Compound & Space group & Case & Functional & Remark & Enthalpy of formation [eV/atom] \\
\hline
CoNi2 & Immm & - & PBEsol & - & 0.0 \\
PtHfS$_{3}$Se & No. 6 & - & rVV10 & - & -1.0 \\
SnTl$_{2}$FCl$_{5}$ & No. 107 & - & r2SCAN & - & -1.4 \\
TaZr$_{2}$Se$_{6}$ & No. 148 & freestanding sheet, thickness 1 layer & vdW-DF2 & - & -1.1 \\
WN$_{2}$ & No. 181 & - & PBEsol & - & -0.2 \\
SnPdSe$_{3}$ & No. 11 & freestanding sheet, thickness 1 layer & optB88-vdW & - & -0.2 \\
In$_{3}$PSb$_{2}$ & No. 8 & - & MACE-MPA-0 (machine-learned potential) & - & -0.1 \\
SnTaZrSe$_{6}$ & No. 8 & - & PET-OMat-S (machine-learned potential) & doubtful: it includes the strain energy of another functional's geometry & -0.8 \\
Al$_{3}$Ni$_{2}$Ru & No. 123 & - & PBEsol & - & -0.7 \\
TiV2 & P63/mmc & - & LDA & doubtful: it includes the strain energy of another functional's geometry & 0.1 \\
Gd$_{2}$Ge$_{2}$O$_{7}$ & No. 12 & - & r2SCAN & doubtful: it includes the strain energy of another functional's geometry & -2.8 \\
HfSiGe$_{5}$C$_{7}$ & No. 8 & - & PET-OMAD-S (machine-learned potential) & - & 0.3 \\
TiSTe & R-3m & sheet, 1 layer & HSE06+D3(BJ) & doubtful: it includes the strain energy of another functional's geometry & -1.0 \\
InLu$_{3}$O$_{6}$ & No. 148 & - & MACE-MPA-0 (machine-learned potential) & - & -3.3 \\
Pd$_{2}$IrMg$_{6}$ & No. 164 & - & HSE06 & doubtful: it includes the strain energy of another functional's geometry & -0.5 \\
Zn$_{3}$AgCu$_{2}$Sr$_{3}$ & No. 190 & - & WC & doubtful: it includes the strain energy of another functional's geometry & -0.1 \\